Simulation summary

rev-vdW-DF2 run on HI decomposition (HI* → H* + I*) over O-modified Ru(0001) with 11.8 O adatoms per nm², slab area 1.02 × 10⁻¹⁴ cm² per cell (remark: the saddle is mainly another motion than the bond's breaking) finished: transition-state I–H bond length for the bond being broken = 1.71 Å, magnitude of the imaginary vibrational wavenumber at the saddle point, slab kept rigid = 490 1/cm, total net Bader charge of the adsorbed species in the TS geometry = 0.18 e, ZPE difference between transition state and initial state = -0.06 eV
r2SCAN + T-matrix and Boltzmann transport run on C in #227, substitutional W atom, charge state +2, off-center W, free-carrier scattering neglected, defect concentration 1×10²⁰ cm⁻³ (remark: this method missed its lab check on dopants that give free carriers) finished: lattice thermal conductivity reduction at 300 K = 86 %, increase in thermal resistivity at 300 K = 2.7 m K/kW
transition-state theory on r2SCAN+rVV10 run on H monomer on Ag(110) (remark: this method missed its lab check on barriers; only a scale, as the barrier is under 3 kT) finished: single-path hopping rate in the most favourable direction at 250 °C = 8.5e+11 s⁻¹, single-path hopping rate in the most favourable direction at 400 °C = 1.6e+12 s⁻¹
r2SCAN+rVV10 run on CoCp(CO)2 adsorbed on fluorinated anatase TiO2(101), with 5.2 terminal F and 5.2 bridging F per nm², 0.86 intact molecules per nm² (remark: the gap nearly closes, so it's sensitive to the cell and method) finished: nonlocal vdW term of the adsorption energy = -0.43 eV
LAK on r2SCAN geometries run on amorphous In-Ga-Zn oxide (In:Ga:Zn = 1:3:6), O atom (bonded to 1 Ga and 2 Zn; 3.19 Å from the defect) at an O vacancy holding one H (charge +1; as H on metal; the missing O was bonded to 1 Ga and 2 Zn; nearest metals Zn at 1.8 Å, Ga at 1.8 Å, Ga at 2.8 Å, Zn at 2.9 Å and Zn at 3.4 Å) (remark: such values missed their lab check; a learned potential made the glass) finished: ¹⁷O QCC (C_Q) = 4.91 MHz
HISS run on beta-Si3N4 in P63/m, C on Si's site next to C on Si's site, net spin 0 μB at charge 0 and 1 μB at charge -1, in a metastable form at charge 0 (remark: one charge is never the lowest (negative U); the pair isn't bound at some charges; such values missed their lab check) finished: luminescence band width at 0 K for capture of an electron by the defect with charge 0 = 0.67 eV, full width at half maximum of the emission band at 0 K for hole capture at charge -1 = 0.76 eV
HSE06 run on wurtzite AlN in P63mc, Hf on Al's site next to interstitial H, charge -1, spin 1/2, about C1 symmetry, nucleus: N with 4 Al at 1.86 to 1.91 Å, 3.62 Å from the atom with the most spin finished: smallest-magnitude principal value of the ¹⁴N hyperfine tensor = 24.4 MHz, intermediate-magnitude principal value of the ¹⁴N hyperfine tensor = 24.5 MHz, A(¹⁴N) principal value (largest in magnitude) = 29.8 MHz, part of the ¹⁴N hyperfine constant a_iso due to core-electron spin polarization = -1.19 MHz
r2SCAN+rVV10 run on Si28B6P4O75 model of BPSG with three B and two P for every 14 Si, reaction Si-O + H2S → Si-SH + H-O of one molecule with one Si-O bond, for one representative 1.62 Å Si–O bond, attacked Si coordinated by 4 O, leaving O by 2 Si, Si–O–Si angle 143° (remark: not checked against measurements; the glass is a bond-switching model) finished: encounter complex energy relative to the infinitely separated molecule and glass = 0.36 eV
PBE0-D3(BJ)//ωB97X-D3(BJ) run on bimolecular gas-phase addition step N2H4 + RuOF4 → Ru(NH2NH)(OH)F4 (remark: not checked against measurements) finished: ΔH‡ (298 K, triplet path, vs. separated reactants) = -10.5 kJ mol⁻¹
r²SCAN run on a-In–Ga–Zn–O with cation ratio In:Ga:Zn = 4:2:3, O atom (bonded to 2 In and 1 Zn; 2.99 Å from the defect) at an O vacancy with one H 3.4 Å away (charge -1; as H on metal; the missing O was bonded to 1 In, 1 Ga and 2 Zn; the metals nearest to the vacant site are In at 1.4 Å, In at 2.1 Å, In at 2.1 Å, Zn at 3.0 Å and Ga at 3.4 Å) (remark: such values missed their lab check; a learned potential made the glass; metals trap two of the electrons, and in HSE06 such forms are almost never as stable as charge +1) finished: ¹⁷O QCC (C_Q) = 6.26 MHz, η (EFG) = 0.34
optB86b-vdW on r2SCAN geometries run on MoN in Pnma, Cd migration by the vacancy mechanism, on Mo's site, paired with a vacancy of Mo, axes b < c < a (remark: the same calculation in r2SCAN missed its lab check; the perfect host can distort, which makes this less sure; a structure wasn't relaxed in its final electronic state) finished: diffusion activation energy at constant vacancy concentration = 2.61 eV
ωB97X-D3(BJ) run on the gas-phase ligand exchange B(CH3)3 + Si(CH3)3(N(CH3)2) → B(CH3)2(N(CH3)2) + Si(CH3)4 finished: new B–N bond length in the first product = 1.41 Å, Mayer bond order of the new B-N bond in the first product = 1.37, Hirshfeld stockholder charge on the first product's boron atom = 0.17 e, r(Si–C) for the bond formed in the second product = 1.88 Å, Mayer bond order (MBO) of the newly formed Si–C bond in the second product = 1.12, Si Hirshfeld charge (product 2) = 0.39 e
B3LYP-D4/C-PCM with no outer waters run on aqueous species CeCl2(OH)(H2O)4⁺, pentagonal-bipyramidal environment, total spin 0 finished: d(O–H) of the most positively charged hydrogen = 0.972 Å, zero-point vibrational energy (ZPVE) = 283.6 kJ mol⁻¹, CN(Ce) = 7
rev-vdW-DF2//r2SCAN+rVV10 run on otherwise H-covered Si(001)-2×1, reaction F* + H* → HF(g) (recombinative desorption) at facing atoms of two dimer rows (Ge-F and Ge-H), 2.36 nm² cell (remark: not checked against measurements; a state with two lone dangling bonds may have a lower, spin-polarized form) finished: reaction energy to the separated products = 2.02 eV, reaction energy excluding product desorption = 1.62 eV, desorption energy of the gaseous byproduct = 0.41 eV
r2SCAN+rVV10 run on polar orthorhombic ZrO2 (S.G. 29, Pca21), 1.56% O site vacancies, uncompensated, Zr32O63 cell, energetically most favorable orientation of this phase when held to the polar phase's (111) plane at +2% equibiaxial strain (remark: not checked against measurements) finished: min(apc, bpc, cpc) = 5.105 Å, intermediate pseudocubic lattice parameter = 5.109 Å, longest pseudocubic lattice parameter = 5.315 Å
r2SCAN+rVV10 run on a single Sn adatom on Cu(100) finished: shortest distance to an Cu atom at the transition state of the lowest-barrier hop = 2.47 Å, elevation above the unadsorbed surface's outermost atom at the activated state of the easiest hop = 2.00 Å, q_Bader(TS), lowest-barrier hop = 0.31 e, abs(ms) of the adatom from Hirshfeld partitioning, saddle point of the lowest-barrier hop = 0.00 μ_B
r²SCAN run on a-In–Ga–Zn–O with cation ratio In:Ga:Zn = 2:1:3, Zn atom (bonded to 4 O; to 5 O without the defect; 2.31 Å from the defect) at an O vacancy (charge 0; the missing O was bonded to 2 In and 1 Zn; nearest metals In at 2.0 Å, Zn at 2.3 Å, In at 2.6 Å, Zn at 2.6 Å and In at 3.0 Å) (remark: not checked against measurements; a learned potential made the glass; it may ionize in a larger cell; with the core hole its sign may differ) finished: Zn 1s BE shift (initial state only) vs. mean Zn BE of the defect-free film = 0.89 eV, initial-state Zn 1s core-level binding energy shift relative to the same atom in the defect-free structure = 0.48 eV
optB86b-vdW run on bilayer of GaSe-type GaInS2 (S-In-Ga-S from the bottom) on PtSe2 in AbC CbbC stacking, stacking sequence read from the bottom up, capital letters denote anions, lattice-matched by strain (remark: not checked against measurements) finished: electrostatic potential jump from the vacuum below to the vacuum above = 339.9 mV
r2SCAN+rVV10//rev-vdW-DF2 run on MoO2Br2(ads) on NH-precovered Mo(321) with a NH areal density of 12.6 × 10^14 cm⁻², slab area 1.11 × 10⁻¹⁴ cm² per cell (remark: the same calculation in rev-vdW-DF2 missed its lab check on clean surfaces; it may split as it lands; a ligand has nearly left the adsorbed molecule) finished: ΔE_ads (negative for stable adsorption) = -4.15 eV
RPBE//rev-vdW-DF2 run on the reaction H2O2* → OOH* + H* on Ir(111) precovered with 2.9 CH2CHCH2 per nm², 1.03 nm² cell (remark: an adsorbed state may be short-lived) finished: Ea of the reverse step, with the products adsorbed apart as the reference = 0.78 eV
r²SCAN run on BeO(0001) slab in #186, wurtzite, 21.9 Å thick slab, stepped cleavage in a 5.39 × 5.39 Å surface cell with a 60° cell angle, Be atom 2.05 Å beneath the topmost atom of one of the two surfaces (remark: may depend on the slab's thickness) finished: net Bader charge = 1.73 e, minimum Be-O distance = 1.557 Å
r2SCAN+rVV10 run on Cl-covered Ge(001)-2×1, neutral S atom on Ge's site, 1.28 nm² cell (remark: this method missed its lab check) finished: layer-9-to-layer-2 segregation energy, negative values favour segregation = -0.56 eV, E(layer 4, under a dimer row) − E(layer 9) = -0.07 eV, E(layer 6) − E(layer 9) = -0.02 eV, surface segregation energy from atomic layer 9 to atomic layer 1 (top layer = 1), with the site's Cl displaced to the gas as ½ Cl2, negative if favourable = 0.13 eV
DD-r2SCAN run on α-Al2O3 in #167, Te dopant on an O site, overall spin moment 0 μB when the defect charge is +6, 1 μB when it is +5 (remark: it has rearranged away from the named sites; the same atoms are lower as another defect; an unsure charge correction; such values missed their lab check) finished: E_rel (q = +6, from the q = +5 geometry) = 1.72 eV, dimensionless Huang–Rhys coupling constant S for the defect relaxing in charge state +6 from its charge +5 geometry = 43, effective phonon frequency ħΩ for charge state +6 in the +6/+5 configuration coordinate diagram = 33 meV, E_rel (q = +5, from the q = +6 geometry) = 2.40 eV, dimensionless Huang–Rhys coupling constant S for the defect relaxing in charge state +5 from its charge +6 geometry = 79, effective phonon frequency ħΩ for charge state +5 in the +6/+5 configuration coordinate diagram = 27 meV
RPBE//r2SCAN+rVV10 run on initially clean cubic TaN(100) after adsorption of 20.8 H atoms per nm², reaction H(g) → H(surface), periodic surface cell, 0.77 nm² in area (remark: not checked against measurements; a rebuilt layer, which a real surface needn't reach; r2SCAN+rVV10's magnetism here may be an artefact; the slab may be too thin; the starting surface has a lower form) finished: integral reaction energy at this coverage, averaged from zero coverage = -2.61 eV
HSE06 run on HfO2 in #29, Si dopant on a Hf site adjacent to a native O interstitial, charge -1, spin 1/2, about C1 symmetry, nucleus: O with 1 Si at 1.77 Å and 2 Hf at 2.15 to 2.34 Å, 2.48 Å from the atom with the most spin (remark: this charge is never the stable one; the electron may be partly the host's own) finished: smallest-magnitude principal value of the ¹⁷O hyperfine tensor = -5.96 MHz, principal component of A(¹⁷O) with the second-largest magnitude = -5.98 MHz, ¹⁷O HFC principal value Aii (greatest in magnitude) = -23.6 MHz, core spin-polarisation contribution to A_iso(¹⁷O) = 4.68 MHz
rev-vdW-DF2 run on a bilayer of α-In2Se3-type In2S3 (fourfold side down) on α-In2Se3-type In2S3 (fourfold side up) sliding from AcBbA BcCaB to AcBbA CaAbC stacking, under a vertical pressure of 1 GPa, sites lettered from the bottom, anions in capitals (remark: not checked against measurements; a layer's own planes slip at some shifts, so it may keep its form only by symmetry; this method probably binds layers somewhat too strongly; a change to the β form may be easier than sliding) finished: sliding energy barrier = 31.05 meV per unit cell, interlayer slip barrier per unit interface area = 2.369 meV Å⁻²
r²SCAN run on H_O (one H on an O site) in amorphous In-Al-Zn oxide with In:Al:Zn = 3:1:2, two H–Al bonds (1.72 Å, 1.73 Å), first O neighbour of H at 2.63 Å, defect in the +1 charge state (remark: a learned potential made the glass; this method's wavenumbers just missed their lab check) finished: ω_max of H (harmonic) = 1750 1/cm, q_Bader(H) = -0.81 e
r2SCAN+rVV10 run on isolated Cr atom on suspended defect-free single-layer 2H-MoS2, strained 4% biaxially in tension, as adsorbed (remark: the spin state depends on the k-mesh) finished: Hirshfeld moment on Cr = 4.24 μ_B, net spin moment = 4 μ_B
ωB97X-D3(BJ) run on gas-phase abstraction Sc(acac)3 + H → Sc(CH3C(O)CHC(CH2)O)(acac)2 + H2, acac: acetylacetonate finished: ΔSr(T = 298 K, P = 1 bar) = 28.7 J/(mol K), zero-point energy correction to the reaction enthalpy = -8.6 kJ mol⁻¹
r²SCAN run on amorphous In-Zn oxide (In:Zn = 5:1), O atom (bonded to 4 In at 2.08 to 2.27 Å), defect-free, quenched sample 4 (remark: such values missed their lab check; a learned potential made the glass) finished: ¹⁷O QCC (C_Q) = -1.98 MHz, η (EFG) = 0.65
HSE06 on r2SCAN geometries run on amorphous In-Ga oxide (In:Ga = 1:5), Ga atom (bonded to 6 O; 3.16 Å from the defect) at interstitial H (charge -1; as H on metal; nearest metals Ga at 1.5 Å, In at 2.2 Å, Ga at 2.7 Å, Ga at 3.1 Å and Ga at 3.2 Å) (remark: such values missed their lab check; a learned potential made the glass; usually not the lowest form at this charge) finished: quadrupole interaction constant C_Q of the ⁷¹Ga nucleus = -14.9 MHz
ωB97M-V/C-PCM//B3LYP-D4 run on reaction of HF with Al(OH)2(H2O)–NH2 (model compound for AlN) that cleaves the Al–N linkage in aqueous solution, 3 added explicit waters, c(etchant) = 1 mol/L, via initial addition of the new group to the metal (remark: this method missed its lab check; the metal has fewer neighbors than in many solids, so may react far more easily than its film; the metal may hold too few waters; ωB97M-V's barriers on metals are below measured ones) finished: Gibbs energy of activation at 25 °C taken as the largest increase from the reactants or any preceding minimum = 31.8 kJ mol⁻¹, lg(k/s⁻¹) per bond from Eyring theory at 25 °C and c(etchant) = 1 mol/L = 7.2